{"compound": "NaGeBO₄", "space_group": "I4̄", "method": "r²SCAN", "ΔEf [eV per atom]": -2.19}
{"compound": "Hf₅AgBi₃", "space_group": "P6₃/mcm", "method": "r²SCAN", "ΔEf [eV per atom]": -0.16}
{"compound": "BeZnGe₂As₄", "space_group": "I4̄", "method": "r²SCAN", "ΔEf [eV per atom]": -0.23}
{"compound": "V₁₃Rh₃", "space_group": "Pm3̄m", "method": "r²SCAN", "ΔEf [eV per atom]": -0.27}
{"compound": "ZnPdSeO6", "space_group": "P-31c", "method": "r²SCAN+rVV10", "ΔEf [eV per atom]": -0.85}
{"compound": "ZnMoN₂", "space_group": "P6₃mc", "method": "r²SCAN", "ΔEf [eV per atom]": -0.40}
{"compound": "DyCuAl", "space_group": "P6̄2m", "method": "r²SCAN", "ΔEf [eV per atom]": -0.50}
{"compound": "AgGa(SeO₄)₂", "space_group": "R3̄", "method": "r²SCAN+rVV10", "ΔEf [eV per atom]": -0.93}
{"compound": "Rb₃Au₇", "space_group": "Cmmm", "system": "ISPIN = 1", "method": "r²SCAN", "ΔEf [eV per atom]": -0.31}
{"compound": "ScTi₉N₉", "space_group": "P1̄", "method": "r²SCAN", "ΔEf [eV per atom]": -1.90}
{"compound": "Sr₅Bi₂O₂", "space_group": "P4/mmm", "method": "r²SCAN+rVV10", "ΔEf [eV per atom]": -1.97}
{"compound": "CrP₂O₇", "space_group": "P2₁", "method": "HSE", "ΔEf [eV per atom]": -2.15}